{"compound": "oxidation of the Si–Ge bond in the SiGe cluster model SiH3-GeH3 by ClO⁻ in water", "system": "3 additional explicit water molecules, 1 M etchant, single-step oxidation", "method": "ωB97M-V/C-PCM//B3LYP-D4", "remark": "this method missed its lab check", "ΔG(separated reactants → reactant complex) at 25 °C [kJ mol⁻¹]": 36.3, "Gibbs energy of the transition state relative to the separated reactants (Si-O forms, Ge-O forms, Si-Ge breaks and O-Cl breaks, 25 °C) [kJ/mol]": 58.8, "product-complex free energy at 25 °C, referenced to the free reactants [kJ mol⁻¹]": -379.4}
{"compound": "the aqueous cleavage of the Si-N bond of SiF3-N(CH3)2 (a cluster model of SiCN) by acid hydrolysis with H3O⁺", "system": "3 further explicit waters, etchant at 1 mol/L, associative path", "method": "DLPNO-CCSD(T)/CBS//B3LYP-D4 plus ωB97M-V/SMD solvation", "remark": "this method missed its lab check", "ΔG(separated reactants → reactant complex) at 25 °C [kJ mol⁻¹]": 41.0, "free energy of TS1 (Si–O formation with H transfer) relative to the isolated reactants at 25 °C [kJ mol⁻¹]": 43.0, "ΔG of the adduct intermediate with respect to the separate reactants at 25 °C [kJ mol⁻¹]": -35.0, "Gibbs free energy of TS2 (Si–N bond cleavage with H transfer) relative to the separated reactants at 25 °C [kJ mol⁻¹]": 14.7, "product-complex free energy at 25 °C, referenced to the free reactants [kJ mol⁻¹]": -87.8}